Calculated properties

We ran LDA on CsNa5H4F2 (space group Cmmm) (remark: doubtful: the cell and its end members may not have kept one structure) and found that its enthalpy of mixing ΔH_mix from the I4/mmm end members Cs3H2F and Na3H2F is 124.0 meV atom⁻¹.